Calculated properties

1. aqueous H2O2/HCl oxidation of the Si-H bond, with Si(SiH3)2F-H as a cluster model of silicon, stepwise oxidation by 1 molar preassociated etchant with 3 added explicit waters: ωB97M-V/SMD//B3LYP-D4 (remark: this method missed its lab check) gas-phase electronic part of the Gibbs energy barrier at 25 °C 112.1 kJ/mol, continuum solvation part of the Gibbs energy barrier at 25 °C -49.0 kJ/mol, zero-point part of the Gibbs energy barrier at 25 °C 0.2 kJ/mol, thermal enthalpy part of the Gibbs energy barrier at 25 °C 0.8 kJ/mol, entropic (-TΔS) part of the Gibbs energy barrier at 25 °C 50.7 kJ/mol
2. cleavage of the Ge–O bond by H3PO4 in water for the Ge(OH)3-OSiH3 cluster model of oxidized SiGe, 1 M etchant, 2 more waters treated explicitly, associative channel: ωB97M-V/SMD//B3LYP-D4 (remark: this method missed its lab check) gas-phase electronic part of the Gibbs energy barrier at 25 °C -120.8 kJ/mol, continuum solvation part of the Gibbs energy barrier at 25 °C 91.0 kJ/mol, zero-point part of the Gibbs energy barrier at 25 °C 9.7 kJ/mol, thermal enthalpy part of the Gibbs energy barrier at 25 °C -3.3 kJ/mol, entropic (-TΔS) part of the Gibbs energy barrier at 25 °C 63.1 kJ/mol
3. H3PO4-induced Hf–N bond rupture in the oxidized hafnium nitride surface model HfF3-NH2 under aqueous conditions, 3 added explicit waters, c(etchant) = 1 mol/L, via initial addition of the new group to the metal: ωB97M-V/SMD//B3LYP-D4 (remark: this method missed its lab check; the metal has fewer neighbors than in many solids, so may react far more easily than its film; the metal may hold too few waters; ωB97M-V's barriers on metals are below measured ones) gas-phase electronic part of the Gibbs energy barrier at 25 °C 57.3 kJ/mol, continuum solvation part of the Gibbs energy barrier at 25 °C -16.1 kJ/mol, zero-point part of the Gibbs energy barrier at 25 °C 2.4 kJ/mol, thermal enthalpy part of the Gibbs energy barrier at 25 °C -2.8 kJ/mol, entropic (-TΔS) part of the Gibbs energy barrier at 25 °C 7.6 kJ/mol
4. the aqueous oxidation of the Al-Sb bond of Al(OH)2(H2O)-SbH2 (a cluster model of AlSb) by H2O2, 3 further explicit waters, etchant at 1 mol/L, multistep oxidation: ωB97M-V/SMD//B3LYP-D4 (remark: this method missed its lab check; the metal has fewer neighbors than in many solids, so may react far more easily than its film; the metal may hold too few waters; ωB97M-V's barriers on metals are below measured ones) gas-phase electronic part of the Gibbs energy barrier at 25 °C 93.2 kJ/mol, continuum solvation part of the Gibbs energy barrier at 25 °C -53.4 kJ/mol, zero-point part of the Gibbs energy barrier at 25 °C -5.3 kJ/mol, thermal enthalpy part of the Gibbs energy barrier at 25 °C -0.2 kJ/mol, entropic (-TΔS) part of the Gibbs energy barrier at 25 °C 2.5 kJ/mol
5. aqueous cleavage of the Si-O bond of Si(CH=CH2)(CH3)2-OSiH3 (a cluster model of a silylated oxide or low-k film) by OH⁻, 1 M etchant, 3 more waters treated explicitly, associative channel: ωB97M-V/SMD//B3LYP-D4 (remark: this method missed its lab check) gas-phase electronic part of the Gibbs energy barrier at 25 °C -61.4 kJ/mol, continuum solvation part of the Gibbs energy barrier at 25 °C 56.4 kJ/mol, zero-point part of the Gibbs energy barrier at 25 °C 10.4 kJ/mol, thermal enthalpy part of the Gibbs energy barrier at 25 °C -2.9 kJ/mol, entropic (-TΔS) part of the Gibbs energy barrier at 25 °C 60.9 kJ/mol
6. Sn-O bond breaking by H3PO4(aq) in SnO2 modeled as a Sn(OH)3-OSn(OH)3 cluster, 1 further explicit water, etchant at 1 M, pathway in which the metal is attacked first by the new group: ωB97M-V/SMD//B3LYP-D4 (remark: this method missed its lab check; rough, as its top isn't a saddle; the metal has fewer neighbors than in many solids, so may react far more easily than its film; the metal may hold too few waters; ωB97M-V's barriers on metals are below measured ones; forms with a further bridge, which can be much lower, were left out) gas-phase electronic part of the Gibbs energy barrier at 25 °C 62.1 kJ/mol, continuum solvation part of the Gibbs energy barrier at 25 °C -12.8 kJ/mol, zero-point part of the Gibbs energy barrier at 25 °C 0.2 kJ/mol, thermal enthalpy part of the Gibbs energy barrier at 25 °C 0.0 kJ/mol, entropic (-TΔS) part of the Gibbs energy barrier at 25 °C -1.0 kJ/mol
7. the aqueous cleavage of the B-O bond of B(OH)2-OSi(OH)3 (a cluster model of borosilicate glass) by acid hydrolysis with H3O⁺, 2 further explicit waters, etchant at 1 mol/L, associative path: ωB97M-V/SMD//B3LYP-D4 (remark: this method missed its lab check; probably too high, as the hydronium must stay beside the bond) gas-phase electronic part of the Gibbs energy barrier at 25 °C -34.3 kJ/mol, continuum solvation part of the Gibbs energy barrier at 25 °C 48.7 kJ/mol, zero-point part of the Gibbs energy barrier at 25 °C -1.0 kJ/mol, thermal enthalpy part of the Gibbs energy barrier at 25 °C -1.9 kJ/mol, entropic (-TΔS) part of the Gibbs energy barrier at 25 °C 54.1 kJ/mol
8. aqueous cleavage of the Hf-O bond of Hf(OH)3-OZr(OH)3 (a cluster model of doped or mixed HfO2) by HF, 3 added explicit waters, c(etchant) = 1 mol/L, via initial addition of the new group to the metal: ωB97M-V/SMD//B3LYP-D4 (remark: this method missed its lab check; the metal has fewer neighbors than in many solids, so may react far more easily than its film; the metal may hold too few waters; ωB97M-V's barriers on metals are below measured ones; forms with a further bridge, which can be much lower, were left out) gas-phase electronic part of the Gibbs energy barrier at 25 °C 82.2 kJ/mol, continuum solvation part of the Gibbs energy barrier at 25 °C -28.4 kJ/mol, zero-point part of the Gibbs energy barrier at 25 °C -2.6 kJ/mol, thermal enthalpy part of the Gibbs energy barrier at 25 °C -2.8 kJ/mol, entropic (-TΔS) part of the Gibbs energy barrier at 25 °C 4.5 kJ/mol